crystal & symmetry & system & method & remark & result \\
\hline
PtAu$_3$(11$\bar{2}$0) surface & R$\bar{3}$m & 7.1 Å thick film & PBEsol & - & vacuum work function 5.11 eV \\
AgAuCuGa$_2$ & Fmm2 & - & LDA & - & density of states N(E) averaged over approximately E$_F$ ± 0.4 eV 0.292 states/eV per atom \\
BaZnO$_2$ & P3$_1$21 & - & r2SCAN & - & single-crystal elastic constant C44 42.29 GPa; VRH Poisson's ratio 0.327; longitudinal wave velocity of the polycrystalline aggregate 4.941 km s⁻¹; v$_t$ (polycrystal) 2.505 km s⁻¹; Debye temperature from elastic constants 326.4 K \\
CeIr$_2$Sn$_2$ & Cmme & $\mathrm{La_{Ce}}$, 1 of 6 replaced & PBEsol & - & length of lattice vector a 6.216 Å; cell parameter along the b axis 6.223 Å; c lattice constant 10.88 Å; mean dopant–neighbour distance over the 16 closest atoms 3.438 Å; relative variation of the volume per atom 0.428 % \\
TiRh8 & I4/mmm & (110) surface, 5.7 Å film & PBEsol & - & density of states N(E) averaged over approximately E$_F$ ± 0.2 eV 1.454 states/eV per atom \\
MgZn$_2$SeTe$_2$ & P3m1 & $\mathrm{H_{i}}^{0}$, 24-atom host supercell, chemical potentials taken from the elemental phases & PBEsol & - & defect formation energy 1.38 eV \\
ordered Mg$_{0.25}$Zn$_{0.75}$S$_{0.25}$Te$_{0.75}$ & Pm & $\mathrm{I_{Te}}$ (next to 2 Mg and 2 Zn), 1 of 12 replaced & r2SCAN & - & length of lattice vector a 7.370 Å; cell parameter along the b axis 4.264 Å; c lattice constant 7.445 Å; mean dopant–neighbour distance over the 4 closest atoms 2.981 Å; relative variation of the volume per atom 1.142 % \\
CaCu$_3$Sn$_4$O$_{12}$ & Im$\bar{3}$ & $\mathrm{V_{O}}^{0}$, periodic cell with 40 atoms & PBEsol & doubtful: the moment doesn't fit the electron count, so bands are partly filled on this k-mesh & net magnetic moment of the simulation cell (spin only) 4.345 μ_B; highest spin magnetic moment among all atomic sites 0.596 μ_B \\
B2 VRu & Pm-3m & Hf substituting for V, 1 in 16 & HSE06 & doubtful: it includes the strain energy of another functional's geometry & ΔE$_{sub}$ -0.64 eV \\
ScZnCrO4 & Imma & neutral Zn-on-Sc antisite, 28-atom cell & r2SCAN & - & average outward displacement of the defect's nearest neighbors 0.010 Å; maximum atomic displacement in the host lattice 0.051 Å \\
IrPt$_6$Pd & P4/mmm & $\mathrm{V_{Pd}}^{0}$, periodic cell with 32 atoms & r2SCAN & - & density of states N(E) averaged over approximately E$_F$ ± 0.4 eV 1.406 states/eV per atom \\
Al$_2$SiTe(110) surface & I$\bar{4}$2d & 6.3 Å thick film & HISS & - & calculated E$_g$^dir 0.645 eV \\
hP12-WB2 & P63/mmc & Se substituting for B (site 3 of 3), 1 in 32 & r2SCAN & - & length of lattice vector a 3.037 Å; c lattice constant 14.05 Å; mean dopant–neighbour distance over the 3 closest atoms 2.130 Å; relative variation of the volume per atom 2.389 % \\
Mg$_5$Sb(100) surface & Cmmm & 6.6 Å thick film & r²SCAN+D3(BJ) & - & surface energy σ 0.80 J m⁻² \\
CaLa$_2$RuO$_6$ & P2$_1$/c & $\mathrm{La_{i}}^{0}$, periodic cell with 40 atoms & HSE12s & doubtful & calculated largest gap near E$_F$ 2.260 eV \\
Cs2NiH4 & I4/mmm & (100) surface, 6.1 Å film & HSE06 & - & ionisation energy 3.98 eV \\
HfSn3S7Se & Cm & Sb substituting for S (site 5 of 7), 1 in 14 & rVV10 & doubtful: it relaxed to a cell whose proportions differ from the given one's by over 8% & ΔE$_{sub}$ 1.20 eV \\
BaLa$_3$ & R$\bar{3}$m & - & PBEsol & - & bulk modulus 21 GPa \\
KNaO & P3m1 & - & HSE06 & - & calculated band gap 2.57 eV \\
Cd3Se2Te & Cc & (010) surface, 11.4 Å film & HSE06 & - & CBM depth below vacuum 4.10 eV \\
Ba$_6$ZnIn$_3$Ge$_4$ & C2 & - & LDA & - & density of states N(E) averaged over approximately E$_F$ ± 0.4 eV 0.522 states/eV per atom \\
LaNiRuGe$_2$(100) surface & I$\bar{4}$m2 & 6.1 Å thick film & r2SCAN & - & average nearest-neighbour interatomic distance 2.477 Å; vertical distance between the film's topmost and bottommost nuclei 4.658 Å; minimum atomic pair distance r$_{min}$ 2.294 Å \\
InAlTe$_3$(010) surface & P2$_1$/c & 16.2 Å thick film & HSE12+SOC & doubtful: the cells may differ in a second way, such as a distortion that only some of them made, so their differences needn't come from the stated change & CBM depth below vacuum 4.31 eV \\
Ca$_2$LaN$_2$(11$\bar{2}$0) surface & R$\bar{3}$m & 5.5 Å thick film & TASK & - & vacuum work function 1.72 eV \\